Computed values

HSE06+D3 run on ZrS3 in P21/m, -1.5% uniaxial strain along [001] finished: longest distance from Zr to its first shell of neighbours = 2.714 Å, mean transverse strain = 0.122 %
PBEsol run on orthorhombic BiTiZr2 in Cmcm finished: longest distance from Zr to its first shell of neighbours = 3.424 Å
r2SCAN run on orthorhombic InZr6Hf in Amm2, +1.6% axial strain in the [001] direction finished: longest distance from Zr to its first shell of neighbours = 3.379 Å, mean transverse strain = -0.522 %
r²SCAN+rVV10 run on monoclinic VZrTiTe6 in Cm, under biaxial strain of +1.6% in the (001) plane finished: longest distance from Zr to its first shell of neighbours = 2.908 Å, strain normal to the (001) plane = -0.699 %
r2SCAN run on orthorhombic NiCoZr2 in Amm2, -1% axial strain in the [001] direction finished: longest distance from Zr to its first shell of neighbours = 2.755 Å, mean transverse strain = 0.437 %
r²SCAN+D3(BJ) run on monoclinic ZrSe3 in P21/m, under biaxial strain of +3% in the (001) plane finished: longest distance from Zr to its first shell of neighbours = 2.952 Å, strain normal to the (001) plane = -1.678 %
r2SCAN run on orthorhombic NbTaZr2Ge2 in Immm, under biaxial strain of -2.4% in the (001) plane finished: longest distance from Zr to its first shell of neighbours = 2.822 Å, strain normal to the (001) plane = 1.290 %
r2SCAN run on Hf4Zr2FeAs2 in Amm2, -2% uniaxial strain along [010] finished: longest distance from Zr to its first shell of neighbours = 2.556 Å, mean transverse strain = 0.676 %
r2SCAN run on orthorhombic Ga3InZn4Zr8 in Immm finished: longest distance from Zr to its first shell of neighbours = 3.171 Å
r2SCAN run on orthorhombic PdZrSi in Pnma, under biaxial strain of +3% in the (001) plane finished: longest distance from Zr to its first shell of neighbours = 3.559 Å, strain normal to the (001) plane = -1.956 %
PBEsol run on monoclinic Mo4ZrHfO16 in C2/m, +3% axial strain in the [100] direction finished: longest distance from Zr to its first shell of neighbours = 2.084 Å
r2SCAN run on triclinic Zr2TiHfO2 in P1 finished: longest distance from Zr to its first shell of neighbours = 2.375 Å
r²SCAN+D3(BJ) run on monoclinic PtZrS4 in P2/m, under biaxial strain of -1% in the (100) plane finished: longest distance from Zr to its first shell of neighbours = 2.549 Å, strain normal to the (100) plane = 0.831 %
r²SCAN+D3(BJ) run on triclinic TiZrHf4S2Se10 in P1, under biaxial strain of +2% in the (001) plane finished: longest distance from Zr to its first shell of neighbours = 2.704 Å, strain normal to the (001) plane = -0.903 %
r²SCAN+D3(BJ) run on monoclinic TiZrTe4 in P2/m, under biaxial strain of +1.2% in the (100) plane finished: longest distance from Zr to its first shell of neighbours = 2.891 Å, strain normal to the (100) plane = -0.619 %
r2SCAN run on monoclinic Ni3PdTi2ZrP4 in Pm, under biaxial strain of +1.5% in the (001) plane finished: longest distance from Zr to its first shell of neighbours = 2.926 Å, strain normal to the (001) plane = -1.117 %
r2SCAN run on orthorhombic AgZrLaN in Cmcm, under biaxial strain of -1% in the (100) plane finished: longest distance from Zr to its first shell of neighbours = 2.276 Å, strain normal to the (100) plane = 0.841 %
r2SCAN run on triclinic Co2Zr2HfSc2 in P1 finished: longest distance from Zr to its first shell of neighbours = 2.793 Å
PBEsol run on orthorhombic VZr2N3 in Immm, +1% axial strain in the [100] direction finished: longest distance from Zr to its first shell of neighbours = 2.272 Å, mean transverse strain = -0.273 %
r2SCAN run on orthorhombic LiCo2Zr2 in Immm finished: longest distance from Zr to its first shell of neighbours = 3.090 Å
r²SCAN+D3(BJ) run on monoclinic Zr2Hf2Se7Te in Cm, +1% axial strain in the [001] direction finished: longest distance from Zr to its first shell of neighbours = 2.895 Å, mean transverse strain = -0.188 %
PBEsol run on orthorhombic Pt2MnZr in Pmmm, under biaxial strain of -1% in the (001) plane (remark: not the ground state) finished: longest distance from Zr to its first shell of neighbours = 2.789 Å, strain normal to the (001) plane = 0.932 %
r2SCAN run on monoclinic ZrYBa2O6 in C2/m, at 5 GPa finished: longest distance from Zr to its first shell of neighbours = 2.082 Å, change in volume = -3.724 %
r2SCAN run on monoclinic WTiZr2N4 in C2/m, under biaxial strain of -1% in the (100) plane finished: longest distance from Zr to its first shell of neighbours = 2.270 Å, strain normal to the (100) plane = 0.919 %